* step SiHCl3* → SiHCl2* + Cl* on O-precovered CsCl-type RuSi(110) (Ru/Si termination, 12.3 O nm⁻²), 0.97 nm² surface supercell: rev-vdW-DF2 (remark: this method missed its lab check on clean surfaces' barriers; the layer has a lower arrangement that the search missed; the barrier may be too high, as the path starts above the reactants' lowest state; the surface itself rearranges; counts from the reactant's rearranged layer; the top may be too high, as its layer is in a higher form than the reactant's; the search may have missed a lower arrangement of the layer; may include a further rebuilding of the surface) transition-state energy referenced to the vapour-phase reactant 2.60 eV
* 4H-carborundum [No. 186], defect pair of a C monovacancy and a vanadium substitutional on Si, 4H polytype, charge 0, spin 1/2, on the hexagonal site of C and the hexagonal site of Si, about Cs symmetry, nucleus: V with 3 C at 2.05 Å, part of the defect and with the most spin: HSE06 integrated spin magnetization in the atom's Voronoi volume 1.294 electrons, s-orbital spin population in the atom's PAW sphere 0.012 electrons, p contribution to the site's PAW-sphere spin magnetisation 0.001 electrons, N_d↑ − N_d↓ in the atom's PAW sphere 1.246 electrons
* gas-phase dissociation Ti(OMe)4(NHMe2)⁻ → Ti(OMe)3(NHMe2)⁻ + OCH3: ωB97M-V//ωB97X-D3(BJ) (remark: not checked against measurements; a ground state's spin is unsure; spin-contaminated) dissociation energy at 0 K 4.61 eV
* β-Si3N4 (0001) facet functionalized with NH2 at 6.0/nm² and NH at 6.0/nm², C atom (in C6H18N3Zr; bonded to 3 H and N; one of 2 alike) of the adsorbed product of the step N-Zr(NEtMe)3* + NH3 → N-Zr(NH2)(NEtMe)2* + HNEtMe (earlier: Zr(NEtMe)4 binds at N-H and loses NEtMe as HNEtMe), adsorbate coverage of 0.67 per nm²: HSE06 ΔSCF on r2SCAN+rVV10 geometries (remark: not checked against measurements; the product may have lower forms) carbon 1s core-level binding-energy shift relative to gas-phase TEMAZ C bonded to 3 H and N, averaged over 4 atoms -1.58 eV
* amorphous GaZnO_x (Ga/Zn = 1/2), Zn atom (with a share of the trapped electrons; neighbours O at 1.89, 2.03 and 2.28 Å; nearest metal Zn at 2.47 Å; 3.88 Å from the defect) at interstitial H (charge -1; as a hydroxyl; nearest metals Zn at 2.4 Å, Zn at 2.4 Å, Zn at 2.7 Å, Zn at 2.9 Å and Ga at 3.3 Å): LAK ΔSCF on r2SCAN geometries (remark: not checked against measurements; a learned potential made the glass; metals trap two of the electrons, and in HSE06 such forms are almost never as stable as charge +1; includes a lasting rearrangement of the glass; without the cell's charged background, about 0.2 eV higher per unit of positive charge) Zn 2p core-level binding energy shift relative to the Zn average in the defect-free film 0.02 eV
* the aqueous equilibrium [Ce(C2H5NO2)(OH)(H2O)5]³⁺ + C2H4NO2⁻ ⇌ [Ce(C2H5NO2)2(OH)2(H2O)4]²⁺, ligand, in any protonation state: glycinate: PBE0-D3(BJ)/SMD//B3LYP-D4 with 12 explicit outer waters (remark: the same calculation in ωB97M-V/SMD missed its lab check; the method's mean absolute error on like measurements is 3.3 log units) log stability constant (log₁₀ K) at 25 °C 8.1
* gaseous CoCp(OH2), name: aqua(cyclopentadienyl)cobalt: G0W0@ωB97X-D3(BJ)//ωB97X-D3(BJ) (remark: not checked against measurements) binding energy of occupied level 19 counted down from the HOMO, degenerate levels counted once 26.0 eV, binding energy of occupied level 20 counted down from the HOMO, degenerate levels counted once 34.3 eV
* hydroxylated m-ZrO2(001), bridging OH 7.5 nm⁻², etch step HBr(g) → Br (on 1 Zr) + H (on 1 O) (HBr splitting its H-Br bond, starting over Zr and O), 1.07 nm² supercell: r2SCAN+rVV10 (remark: not checked against measurements; no saddle was found) energy barrier measured from the path's initial state 0.00 eV
* hydroxylated monoclinic HfO2(001), with 7.6 bridging OH per nm², F atom (bonded to 2 Hf of the surface) of reacted NF3 (split into NO (with O from the slab, on O) and 3 × F (on Hf)), coverage 0.95 per nm²: r2SCAN+rVV10 (remark: other products may be lower) closest F–Hf contact distance to the surface 2.13 Å, maximum F–Hf bond distance to the substrate 2.17 Å, height h above the top non-H atom of the adsorbate-free slab -0.1 Å
* Re on Ta's site in amorphous Ta4N, mean over sites: r2SCAN (remark: a learned potential made the glass) Bader charge of Re -0.94 e, V_Bader(Re) 20.6 Å3, local magnetic moment of Re 0 Bohr magnetons, separation of the rhenium atom from its closest neighbor 2.15 Å
* Ga dangling bond backed by two As atoms and one O atom near the Al2O3 interface with the cation-terminated (001) face of In0.5Ga0.5As, 0.5 Å into the In0.5Ga0.5As from interface 1, the upper cation-terminated (001) face of In0.5Ga0.5As against Al2O3, total charge 0, reaction: among the atoms of Ga• + HCl, a step that breaks As-In, In-O, O-Al and Cl-H and forms In-O, In-Cl, Ga-H and Al-O: HISS (remark: one path at one site in one model; a more direct path may be much lower; the reactants have a lower arrangement; not checked against measurements) forward energy barrier 0.29 eV
* amorphous InGaZnO4, Ga atom (bonded to 4 O; 2.81 Å from the defect) at an O vacancy with one H 4.2 Å away (charge -1; as H on metal; the missing O was bonded to 2 In, 1 Ga and 1 Zn; the metals nearest to the vacant site are In at 1.6 Å, In at 2.0 Å, Zn at 2.2 Å, Ga at 3.3 Å and Ga at 3.4 Å): r2SCAN (remark: not checked against measurements; a learned potential made the glass; metals trap two of the electrons, and in HSE06 such forms are almost never as stable as charge +1; without the cell's charged background, about 0.2 eV higher per unit of positive charge; with the core hole its sign may differ) initial-state chemical shift of the Ga 1s binding energy from its mean in the defect-free film 0.16 eV, Ga 1s binding energy shift in the initial-state approximation, relative to the same atom without the defect 0.09 eV
* single Ga interstitial in silicon-rich amorphous SiN:H with 13% H content, q = +3, E_F = E_g/2 above the VBM, average of the lowest-energy sites of all cells: r2SCAN (remark: not checked against measurements; the glass is a bond-switching model; charge or spin leaves the guest in some cells) formation energy in the Ga-rich limit (bulk Ga reference) 5.15 eV, solution energy relative to a free gallium atom 2.31 eV
* non-crystalline In–Ga–Zn oxide with [In]:[Ga]:[Zn] = 1:1:2, Zn atom (neighbours O at 1.96 and 2.01 Å; H at 1.63 Å; nearest metal Zn at 2.64 Å; 1.63 Å from the defect) at an O vacancy with one H 2.1 Å away (charge 0; as H on metal; the missing O was bonded to 1 In, 1 Ga and 2 Zn; the metals nearest to the vacant site are Zn at 1.6 Å, Zn at 1.9 Å, In at 2.2 Å, Ga at 3.0 Å and Ga at 3.5 Å): r2SCAN (remark: not checked against measurements; a learned potential made the glass; it may ionize in a larger cell; the isotropic part lacks core polarization; this form is never the stable one in HSE06) ⁶⁷Zn isotropic hyperfine parameter A_iso 159 MHz, smallest-magnitude ⁶⁷Zn A-tensor principal component 147 MHz, ⁶⁷Zn hyperfine coupling A_yy (intermediate-magnitude principal value) 148 MHz, ⁶⁷Zn hyperfine principal value (largest in magnitude) 183 MHz
* Ir(111)-(2×2)-O (θ = 1/4, fcc sites), surface Ir atom (bonded to 9 Ir, and to C and Co of the adsorbate; 1.1 Å below the adsorbate-free surface's top heavy atom) beside reacted Co(CO)3(NO) (split into C2CoNO3 (on Ir) and CO (on Ir and O)), adsorbate coverage of 0.98 per nm²: r2SCAN+rVV10 (remark: other products may be lower) shortest Ir–Ir bond length 2.65 Å, largest bonded Ir–Ir distance 2.82 Å, distance from surface Ir to the bonded C atom of the adsorbate 2.05 Å, distance from surface Ir to the bonded Co atom of the adsorbate 2.84 Å
* polar orthorhombic HfO2 (space group 29) with cation-site Tm at 6.25% and compensating O vacancies on 1.56% of the O sublattice, fully relaxed, one Hf30Tm2O63 SQS, uniform switching through the tetragonal P4_2/nmc structure: LDA (remark: not checked against measurements; the tetragonal structure is distorted) ferroelectric switching energy barrier 60.4 meV per formula unit, ΔE(reversed − initial), same dopant site occupancy 12.9 meV per formula unit, ferroelectric polarization P_s along c, half of the total reversal 2P_s 52.1 μC cm⁻²